DFT results

DFT (r2SCAN) gives Y3O4Br (Cmcm) (at 600 K) a phonon frequency below which 50% of the heat is carried of 93 cm^-1 and a phonon frequency below which 90% of the heat is carried of 311 cm^-1.
DFT (r2SCAN) predicts that L21-Ni$_{2}$TiAl has a mean on-site interatomic force constant (IFC) for Ni of 78 N/m, a mean on-site interatomic force constant (IFC) for Ti of 175 N/m and a mean on-site interatomic force constant (IFC) for Al of 150 N/m.
r2SCAN+rVV10 gives Sr3Ga2Sb4 (C2/c) (at 600 K) a κ$_{L}$ along a in a single 100 nm grain of 0.62 W/(m·K), a lattice thermal conductivity along the b axis within a single 100 nm grain of 0.73 W/(m·K) and a phonon thermal conductivity in the c direction inside one 100 nm grain of 0.52 W/(m·K).
DFT (r2SCAN) predicts that triclinic RuSrF6 (P-1) has an E$_{form}$ of -2.87 eV atom⁻¹.
DFT (r2SCAN) gives titanium oxysulfate (C2/c, no. 15) a calculated electronic band gap of 3.08 eV.
r2SCAN + SOC predicts that holes in Hg3SeS2 (Cmc21) (remark: The undoped crystal's own electrons and holes change the coefficient by 10 μV/K or more up to 10¹⁹ per cm³ at 300 K, up to 10²⁰ at 600 K and up to 10²⁰ at 900 K, and the second set's often at heavier doping and lower temperature too. Those values, of which some even have their sign reversed, hang on the gap, and on giving electrons and holes the same relaxation time. r2SCAN can close a real gap. HSE06 gives these bands a gap of 0.23 eV) has a (S²σ/τ)_max at T = 300 K subject to abs(S) ≥ 100 μV/K of 7.4 ×10¹⁰ W/(m K² s).
r2SCAN + SOC predicts that conduction electrons in MgCdS$_{2}$ (Cm, no. 8) has a thermoelectric power at 300 K and a carrier density of 1e+18 cm⁻³ of -311 μV K⁻¹, a thermoelectric power at 300 K and a carrier density of 1e+19 cm⁻³ of -134 μV K⁻¹ and a thermoelectric power at 300 K and a carrier density of 1e+20 cm⁻³ of -36 μV K⁻¹.
r2SCAN and r2SCAN+rVV10 gives Ag$_{2}$InAlTe$_{4}$ (I$\bar{4}$, no. 82) (remark: signs depend on the cell's orientation) an EO coefficient r41 of 6.13 pm/V, an EO coefficient r63 of 5.78 pm/V, an EO coefficient r13 of 1.27 pm/V and an EO coefficient r51 of 1.25 pm/V.
r2SCAN + SOC predicts that conduction electrons in BaLaCuO$_{3}$ (Cmcm, no. 63) has a thermoelectric power at 900 K and a carrier density of 1e+18 cm⁻³ of -717 μV K⁻¹, a thermoelectric power at 900 K and a carrier density of 1e+19 cm⁻³ of -519 μV K⁻¹, a thermoelectric power at 900 K and a carrier density of 1e+20 cm⁻³ of -321 μV K⁻¹ and a thermoelectric power at 900 K and a carrier density of 1e+21 cm⁻³ of -125 μV K⁻¹.
r2SCAN+rVV10 predicts that chalcopyrite ZnGeSb$_{2}$ (for T = 300 K) has a phonon frequency below which 50% of the heat is carried of 36 cm^-1 and a phonon frequency below which 90% of the heat is carried of 78 cm^-1.
DFT (r2SCAN) gives Ba$_{2}$IrO$_{4}$ (P4/mmm, no. 123) a volume of 19.2 A^3/atom.
DFT (r2SCAN) predicts that LaPt$_{5}$ (P6/mmm, no. 191) has a plasma energy ħω_p of 5.0 eV, an rms Fermi velocity of 0.53 ×10⁶ m/s, a N(E$_{F}$) for both spins of 0.64 per eV per atom, a λ$_{e}$-ph of 0.45, an electron–phonon transport coupling constant λ$_{tr}$ of 0.48 and an energy below which phonons contribute 50% of the transport coupling constant λ$_{tr}$ of 9.3 meV.
r2SCAN+rVV10 predicts that As$_{2}$Te$_{2}$S (P$\bar{1}$, no. 2) (for T = 300 K) has a median mean free path of heat carriers of 18 nm, a v$_{median}$ of heat-carrying phonons of 1.4 km/s and a median lifetime of the phonons responsible for heat conduction of 12 ps.
DFT (r2SCAN) gives Sr$_{3}$B$_{2}$S$_{6}$ (C2/c, no. 15) (remark: without LO-TO splitting) a highest phonon wavenumber at q = 0 (without LO–TO splitting) of 878 cm^-1.
DFT (r2SCAN) gives CdZnGe$_{2}$P$_{4}$ (I$\bar{4}$, no. 82) (for T = 600 K) a percentage ratio of third-order to harmonic forces under classical thermal sampling of 23, a percent of heat-carrying phonon scattering due to four-phonon processes of 17 and a percentage contribution of tunneling to thermal conductivity of 2.
DFT (r2SCAN) predicts that GeS2 (I-42d) (remark: signs depend on the cell's orientation) has an EO coefficient r41 of -4.13 pm/V and an EO coefficient r63 of -3.89 pm/V.